Computed values

wurtzite ZnSe (space group P6$_3$mc), iron-on-zinc substitution, biaxial ε$_∥$ = +2% on (0001), 5.56% Fe
functional: DFT-PBE
lattice constant a: 4.131 Å
lattice constant c: 6.571 Å
mean distance from the doped site to its 4 nearest neighbours: 2.480 Å
change in volume per atom: -0.139 %

Al$_3$GaP$_4$ (space group P$\bar{4}$3m)
functional: PBEsol+D3(BJ)
formation energy: -0.5 eV/atom

WMoSe$_4$ (space group P$\bar{6}$m2)
functional: LDA+SOC
elastic constant C44: 20.76 GPa
Poisson's ratio (Hill average): 0.194

Cd$_4$HgS$_5$ (space group I$\bar{4}$m2), (100) surface plane, film thickness 8.4 Å
functional: DFT-PBE
electron affinity: 4.5 eV

Ba$_3$CaBi$_4$S$_8$F$_4$, freestanding sheet
functional: DFT-PBE
remark: doubtful
ionization energy: 5.0 eV

Mg2Cd2S2TeSe (space group Pm)
functional: DFT-PBEsol
formation energy: -0.8 eV/atom

GaAlP$_2$ (space group R3m), neutral aluminum-on-gallium antisite (site 1 of 2), -2.4% equibiaxial strain in (0001) ∥ cubic {111}, supercell size: 32 atoms, pure elemental reservoirs
functional: vdW-DF-cx
remark: doubtful: it includes the strain energy of another functional's geometry
formation energy: -0.4 eV

BiSbSeTe2 (space group P1), neutral Bi vacancy (next to 2 Se and 4 Te), 30-atom cell, from the pure elements
functional: PBE+D3
remark: doubtful: it includes the strain energy of another functional's geometry
formation energy: 2.0 eV